DFT results

Compound & Symmetry & Case & Theory & Remark & Result \\
\hline
Mg₂FeO₄ & Fddd, orthorhombic & neutral Fe-on-Mg antisite (Fe_Mg), 28-site supercell & DFT-r2SCAN & - & mean radial shift ⟨Δr⟩ of the defect's first neighbours (negative if inward) -0.182 angstrom; maximum host-atom displacement 0.196 angstrom \\
MgScPd₆ & P4/mmm, tetragonal & neutral Mg-on-Pd antisite (Mg_Pd) (next to 8 Pd and 4 Sc), 32-site supercell & DFT-r2SCAN & - & mean radial shift ⟨Δr⟩ of the defect's first neighbours (negative if inward) 0.009 angstrom; maximum host-atom displacement 0.137 angstrom \\
MgTl₂SiTe₄ & I4̄2m, tetragonal & neutral Te vacancy (V_Te), 32-site supercell & DFT-PBEsol & - & mean radial shift ⟨Δr⟩ of the defect's first neighbours (negative if inward) -0.188 angstrom; maximum host-atom displacement 0.337 angstrom \\
GaAlN₂ & Cm, monoclinic & neutral N vacancy (V_N) (site 2 of 6), 36-site supercell & DFT-r2SCAN & - & mean radial shift ⟨Δr⟩ of the defect's first neighbours (negative if inward) -0.046 angstrom; maximum host-atom displacement 0.119 angstrom \\
NbW4CrN6 & P-6m2 & neutral N vacancy (next to 6 W), 48-atom cell & DFT-r2SCAN & not the ground state & mean radial shift ⟨Δr⟩ of the defect's first neighbours (negative if inward) -0.036 angstrom \\
CuSnSbSe₃ & P2₁/m, monoclinic & neutral Sb vacancy (V_Sb), 24-site supercell & DFT-r2SCAN & - & mean radial shift ⟨Δr⟩ of the defect's first neighbours (negative if inward) 0.096 angstrom; maximum host-atom displacement 0.926 angstrom \\
PtSeTe & P3̄m1, trigonal & neutral Te-on-Se antisite (Te_Se), 24-site supercell & r2SCAN+D3(BJ) & - & mean radial shift ⟨Δr⟩ of the defect's first neighbours (negative if inward) 0.044 angstrom; maximum host-atom displacement 0.131 angstrom \\
HfTi₆SiC₄ & P6̄m2, hexagonal & neutral C vacancy (V_C) (site 2 of 2), 48-site supercell & DFT-r2SCAN & - & mean radial shift ⟨Δr⟩ of the defect's first neighbours (negative if inward) 0.081 angstrom; maximum host-atom displacement 0.102 angstrom \\
Cd₇S₄Se₃ & R3m, rhombohedral & neutral Cd vacancy (V_Cd) (site 3 of 7), 42-site supercell & DFT-PBEsol & - & mean radial shift ⟨Δr⟩ of the defect's first neighbours (negative if inward) -0.119 angstrom; maximum host-atom displacement 0.322 angstrom \\
CdHgZn₂Te₄ & Pmm2, orthorhombic & neutral Zn vacancy (V_Zn), 32-site supercell & DFT-r2SCAN & - & mean radial shift ⟨Δr⟩ of the defect's first neighbours (negative if inward) -0.137 angstrom; maximum host-atom displacement 0.166 angstrom \\
Hf₄S₅Se₃ & P3m1, trigonal & neutral S vacancy (V_S) (site 1 of 5), 36-site supercell & r2SCAN+D3(BJ) & - & mean radial shift ⟨Δr⟩ of the defect's first neighbours (negative if inward) 0.315 angstrom; maximum host-atom displacement 0.333 angstrom \\
ZnPbTi₄N₂ & P6̄m2, hexagonal & neutral N vacancy (V_N), 32-site supercell & r2SCAN+rVV10 & - & mean radial shift ⟨Δr⟩ of the defect's first neighbours (negative if inward) 0.028 angstrom; maximum host-atom displacement 0.056 angstrom \\
W₂SSe₃ & P3m1, trigonal & neutral W vacancy (V_W) (site 1 of 4), 48-site supercell & r2SCAN+rVV10 & - & mean radial shift ⟨Δr⟩ of the defect's first neighbours (negative if inward) -0.016 angstrom; maximum host-atom displacement 0.095 angstrom \\
Pt₂Cu₃Zn₃ & Pmmm, orthorhombic & neutral Zn vacancy (V_Zn) (site 2 of 3), 32-site supercell & DFT-r2SCAN & - & mean radial shift ⟨Δr⟩ of the defect's first neighbours (negative if inward) -0.045 angstrom; maximum host-atom displacement 0.125 angstrom \\
In₂BPAs₂ & Imm2, orthorhombic & neutral B vacancy (V_B), 30-site supercell & DFT-r2SCAN & - & mean radial shift ⟨Δr⟩ of the defect's first neighbours (negative if inward) 0.277 angstrom; maximum host-atom displacement 0.503 angstrom \\
TaMo₁₀ & C2/m, monoclinic & neutral Ta-on-Mo antisite (Ta_Mo) (site 3 of 5), 33-site supercell & DFT-r2SCAN & - & mean radial shift ⟨Δr⟩ of the defect's first neighbours (negative if inward) 0.021 angstrom; maximum host-atom displacement 0.025 angstrom \\